We ran rev-vdW-DF2 on the loss of one Cl atom from adsorbed RhCl(PF3)2 to the Rh(111) surface, leaving Rh(PF3)2* and Cl*, at a CO precoverage of 7.6 per nm² (in-plane cell area 1.57 nm²) and found that its Rh-Cl distance in the transition state (breaking bond) is 3.21 Å, its magnitude of the transition state's imaginary frequency (rigid slab) is 39 cm-1, its net Bader charge on the adsorbate in the transition state is -0.13 e and its zero-point correction to the forward barrier is -0.01 eV.